Rh₃Ir₅Sb₈Se₆S₂ (P1)
functional: r²SCAN
total magnetic moment per atom: 0.0 μB/atom

AgVP2Se6 (P1), (001) surface
functional: r2SCAN+rVV10
E_surf: 0.1 J/m²

Ta₂V₃Al (P6₃/mmc)
functional: r²SCAN
r2SCAN electron-phonon resistivity at 300 K in the lowest-resistivity direction: 103.18 μΩ-cm
resistivity ratio of the least conductive to the most conductive direction at the r2SCAN level: 1.22
phonon-limited resistivity at 77 K from the Ziman formula (r2SCAN): 19.18 μΩ-cm
phonon-limited temperature coefficient of resistivity α (r2SCAN, 300 K): 0.361 % per K
Drude relaxation time at 300 K (r2SCAN): 3.3 fs
plasma energy ħω_p (r2SCAN): 3.55 eV

BaAu₂Bi₂ (I4/mmm), (2 1 3) surface plane
functional: r2SCAN+rVV10
E_surf: 0.7 J/m²

tin ditelluride (P3̄m1)
functional: r2SCAN+rVV10, from the Fermi surface
mean intraband plasma frequency: 2.19 eV

hafnium germanate (I4₁/amd), temperature: 300
functional: r²SCAN
lattice thermal conductivity κL in the c direction at 300 K from the phonon BTE with the r2SCAN functional: 14.38 W/(m·K)
ratio of lattice thermal conductivity to coefficient of linear thermal expansion at 300 K (r2SCAN): 4.70 MW/m

NbTeS₄ (P2₁/c)
functional: r²SCAN
ωp,mid/ωp,max (principal values): 0.96
solar absorptivity of a planar surface: 51 %
visible light transmission (VLT) at 10 nm film thickness: 81 %
plasmonic FOM (−Re ε/Im ε) at 633 nm: 0.00
reflectance (633 nm): 51 %
reflectance contrast between polarisations at 633 nm: 42 points

Be15FeO16 (Cm)
functional: r2SCAN+U
heat of formation: -2.9 eV per atom

Ta₂H₃ (R3̄c)
functional: r²SCAN
calculated electronic band gap: 0.0 eV

La₂RuOs₃ (R3̄m), (0001) surface plane
functional: r2SCAN+rVV10
E_vac − EF: 2.6 eV

Pt2Ga2O7 (P2/m)
functional: HSE
300 K lattice thermal conductivity (LTC) along a from the Peierls–Boltzmann equation using HSE06: 7.82 W/(m·K)
κL along b at 300 K (BTE, HSE06): 22.76 W/(m·K)
c-axis lattice thermal conductivity at 300 K from the Boltzmann transport equation with HSE06: 7.44 W/(m·K)
thermal-conductivity-weighted median phonon mean free path at 300 K from HSE06 BTE calculations: 54.9 nm
orientation-averaged phonon thermal conductivity at 300 K excluding phonon-isotope scattering (BTE with the HSE06 hybrid functional): 12.73 W/(m·K)
relative weight of the four-phonon channel in the scattering of phonons that carry heat, from HSE06-based Boltzmann transport at 300 K: 4.8 %

Rb₁₀Ca₂O₇ (C2)
functional: r²SCAN
V/N: 26 Å³/atom

AgTe₂ (Pa3̄)
functional: r2SCAN+rVV10
calculated electronic band gap: 0.0 eV

InRhTeO₆ (P4₂nm)
functional: HSE
V/N: 11 Å³/atom

BaCo(SO₄)₂ (P4/ncc)
functional: r2SCAN+U
V/N: 14 Å³/atom

Sn3SbTe2 (P-3m1)
functional: r2SCAN+rVV10
total magnetic moment per atom: 0.0 μB/atom